DFT results

monoclinic ZrO2 in P21/c, Cl on O's site next to interstitial O, charge -2, spin 1/2, on the O site with 3 Zr at a mean 2.09 Å, about C1 symmetry, nucleus: Zr with 6 O at 2.11 to 2.28 Å and 1 Cl at 2.48 Å, with the most spin | PBEsol on HSE06 geometries (remark: hardly checked against measurements for such a metal; the orbital term is left out, and may be large; the isotropic part lacks core polarization) | ⁹¹Zr anisotropic hyperfine coupling constant b (A∥ = a + 2b) 9.12 MHz